Computed values

amorphous SiO2 with an amorphous Al2O3 overlayer, Al atom (bonded to 4 O at 1.70 to 1.89 Å; 2.9 Å from the defect's centre; 3.2 Å into the amorphous Al2O3 from the interface) at an O vacancy with added 2 H (charge +2; 0.4 Å into the amorphous Al2O3 from the interface) in a stack | HSE06 ΔSCF (remark: atoms' shifts narrowly missed their lab check; one small model of the interface; includes a wider rearrangement of the stack; the frozen core made Al's shifts 12% off in test molecules) | ΔEB(Al 2p) relative to the same atom in the defect-free system: 2.19 eV
Al2O3/Al0.25Ga0.75N(0001) interface, Al atom (bonded to 1 O at 1.77 Å, 1 F at 1.79 Å and 2 N at 1.86 to 1.89 Å; bonded to the added F; 0.6 Å into the Al0.25Ga0.75N from the interface at the Ga face (0001) of Al0.25Ga0.75N) at an N vacancy with added F (charge 0; 0.6 Å into the Al0.25Ga0.75N from the interface at the Ga face (0001) of Al0.25Ga0.75N) in a stack | HSE06 ΔSCF (remark: atoms' shifts narrowly missed their lab check; one small model of the interface; the glass has partly ordered; the frozen core made Al's shifts 12% off in test molecules) | Al 2p CLS vs. the mean BE in the defect-free Al0.25Ga0.75N interior: 1.08 eV
a-Al2O3/β-Ga2O3(-201), Al atom (bonded to 4 O at 1.73 to 1.78 Å; 2.2 Å from the defect's centre; 2.9 Å into the amorphous Al2O3 from the interface) at an O vacancy (charge +2; 1.0 Å into the amorphous Al2O3 from the interface) in a stack | PBEsol ΔSCF on HSE06 geometries (remark: atoms' shifts narrowly missed their lab check; one small model of the interface; the glass has partly ordered; the frozen core made Al's shifts 12% off in test molecules) | Al 2p core-electron binding energy shift (ΔCEBE), zeroed at the interior average of the amorphous Al2O3 film without the defect: 0.72 eV | initial-state Al 2p CLS vs. the mean line of the defect-free a-Al2O3 interior: 0.69 eV | Al 2p binding energy shift arising from final-state effects, relative to the average line inside the amorphous Al2O3 in the absence of the defect: 0.03 eV
amorphous Al2O3 on amorphous In3GaZn2O8, Al atom (bonded to 4 O at 1.74 to 1.80 Å; 4.0 Å from the defect's centre; 4.9 Å into the amorphous Al2O3 from the interface) at an O vacancy with added H (charge +3; 4.7 Å into the amorphous Al2O3 from the interface) in a stack | HSE06 ΔSCF (remark: atoms' shifts narrowly missed their lab check; one small model of the interface; includes a wider rearrangement of the stack; atoms move off their sites; the passivant doesn't stay bonded at the defect; the frozen core made Al's shifts 12% off in test molecules) | Al 2p core-electron binding energy shift (ΔCEBE), zeroed at the interior average of the amorphous Al2O3 film without the defect: 1.09 eV
wurtzite AlN [P63mc], Ge–S complex (Ge(Al)–S(N)), charge -2, atom: Al with 3 N at 1.85 to 1.88 Å and 1 S at 2.22 Å, 2.2 Å from the defect | HSE06 ΔSCF on r2SCAN geometries (remark: such values missed their lab check, which had only other elements) | ΔBE(Al 2p) vs. defect-free bulk: -0.52 eV
diamond-cubic Ge, Al–Bi complex (Al(Ge)–Bi(Ge)), at the measured lattice, charge 0, atom: Al with 3 Ge at 2.42 Å and 1 Bi at 2.68 Å, part of the defect | HSE06 ΔSCF on r2SCAN geometries (remark: such values missed their lab check, which had only other elements; one k-point can split like atoms by about 0.3 eV) | Al 2p XPS chemical shift vs. Al on the Ge site (q = -1): 0.47 eV
amorphous Al2O3 layer between (001)-oriented TaN electrodes with an additional 4.8 oxygen atoms per square nanometre, Al atom (bonded to 5 O at 1.90 to 1.97 Å and 1 F at 1.91 Å; bonded to the added F; 4.0 Å into the amorphous Al2O3 from the electrode's outer plane) at F on O's site (2.1 Å into the amorphous Al2O3 from the electrode's outer plane) in a stack | LAK ΔSCF on r2SCAN geometries (remark: atoms' shifts narrowly missed their lab check; one small model of the interface; the stack has a lower, rebuilt form; the frozen core made Al's shifts 12% off in test molecules) | ΔEB(Al 2p) relative to the same atom in the defect-free system: 0.52 eV
amorphous Al2O3 with an amorphous ZrO2 overlayer, Al atom (bonded to 5 O at 1.81 to 2.05 Å; 1.8 Å from the defect's centre; 1.7 Å into the amorphous Al2O3 from the interface) at an O vacancy (charge +1; spin moment 1 μB; 0.1 Å into the amorphous Al2O3 from the interface) in a stack | HSE06 ΔSCF (remark: atoms' shifts narrowly missed their lab check; one small model of the interface; the mean of any spin-split line; atoms move off their sites; the defect has rebonded away from its first site; the frozen core made Al's shifts 12% off in test molecules) | Al 2p core-electron binding energy shift (ΔCEBE), zeroed at the interior average of the amorphous Al2O3 film without the defect: 0.51 eV